Calculated properties

We ran r2SCAN ΔSCF on r2SCAN+rVV10 geometries on pristine monoclinic HfO$_{2}$(001) (remark: its lab check passed, but had no case like this; the surface is metastable, as it has a lower form; its calibration, in a metal, may not carry over) and found that its E$_{B}$(Hf 4f7/2) (interior site ~5 Å deep, E$_{vac}$ = 0, calibrated to one experimental line) is 22.11 eV.